[r²SCAN] CaMgAg (space group No. 62): shear elastic modulus = 16.8 GPa, Young's modulus E = 44.4 GPa, Poisson's ratio σ = 0.32, theoretical density = 3.84 g/cm^3, bulk modulus (K) = 41.8 GPa, elastic anisotropy index Aᵁ = 1.4